[rev-vdW-DF2] 3R-niobium disulfide, 2D form, layer number N = 1: WF = 6.22 eV
[HSE06@PBE] ordered Sn0.5Ge0.5BrI (#10), 2D form, 2L: calculated bandgap = 2.38 eV
[PBE] HfN (P63/mmc), neutral Hf vacancy, under -3% of biaxial strain in the (0001) plane, 36-atom cell: N(E) within ~0.4 eV of EF = 0.265 states/eV per atom
[r²SCAN] ScGe2SbS5 (#156), 2D form, layer number N = 1 (remark: doubtful): conduction band minimum below the vacuum level = 5.57 eV
[PBE+D3(BJ)] 1T-platinum diselenide, Cl_Se, -2% biaxial strain in the (0001) plane, 1/18 doping: a-axis length = 3.696 Å, cell length c = 5.006 Å, average of the 3 shortest interatomic distances from the doping site = 2.581 Å, volume change per atom = 0.687 %
[PBE+D3(BJ)] ordered Sn0.5Si0.5SSe (#6), 2D form, layer number N = 1: heat of formation = -0.36 eV atom⁻¹
[PBEsol] Ni2Mn3Si (#227), neutral Si_Ni, supercell of 24 atoms: mean outward relaxation of the nearest neighbours around the defect = -0.008 Å, maximum host-atom displacement = 0.084 Å
[PET-MAD-S 1.6 (machine-learned potential)] ordered Hg0.4Zn0.6S0.8Se0.2 (010) (#44), 7.9 Å slab: surface energy σ = 0.36 J/m2
[PBE] Ga3AlAs4 (Amm2), Be substituting for Al, 1 in 4: a-axis length = 4.049 Å, b lattice parameter = 8.105 Å, cell length c = 11.42 Å, average of the 4 shortest interatomic distances from the doping site = 2.300 Å, volume change per atom = -1.880 %
[SevenNet-l3i5 (machine-learned potential)] ordered ZrSn0.5Ge0.5O4 (#71): bulk modulus = 191 GPa
[LDA] Al2NiCo (#123) (remark: doubtful: it includes the strain energy of another functional's geometry): heat of formation = -0.62 eV atom⁻¹
[PET-OMat-S (machine-learned potential)] Y2Ni2Ge (Immm): arithmetic mean of the Voigt and Reuss shear moduli = 35.50 GPa, aggregate Young's modulus Y (VRH) = 94.48 GPa, Poisson's ratio from the Hill-averaged bulk and shear moduli = 0.331, polycrystalline longitudinal sound velocity = 4.598 km s⁻¹, aggregate shear-wave velocity VS = 2.313 km s⁻¹, Debye characteristic temperature from elastic data = 292.5 K